Calculated properties

Cs2TcBr4I2(100) surface [I4/mmm, No. 139], 7.8 Å film | r2SCAN+SOC (remark: doubtful: it includes the strain energy of another functional's geometry) | surface energy: 0.1 J m-2
Pt9Sn2Bi [P4/mmm, No. 123], neutral bismuth antisite on the platinum site (site 4 of 4), 24-atom cell, from the pure elements | DFT-PBEsol | energy of formation: 1.9 eV
SrZn, (001)-cut slab, about 12 Å thick, with Hg for the outermost Zn | optPBE-vdW | vacuum work function: 3.0 eV
TiNbVIr, (110) film, about 13 Å thick, with Co for the outermost Ir | DFT-PBEsol | density of states within about 0.2 eV of the Fermi energy: 0.996 states/eV per atom
In2Ga2PSb3 [P3m1], neutral In-on-Ga antisite (next to 1 P and 3 Sb), 32-atom cell | DFT-r2SCAN | average outward displacement of the defect's nearest neighbors: 0.119 angstrom | max. displacement of host atoms: 0.145 angstrom
Zr4MnRh3(110) surface [P4/mmm, No. 123], 4.6 Å film | DFT-r2SCAN | vacuum work function: 3.7 eV
wolframite-type scandium tantalate [P2/c, No. 13], substitutional lithium on the scandium site, 1 in 4 | DFT-r2SCAN | largest on-site spin moment: 0.675 μB
Ga2PSb(010) surface [Cm, No. 8], 8.2 Å film | DFT-PBEsol | E_vac − E_CBM: 4.1 eV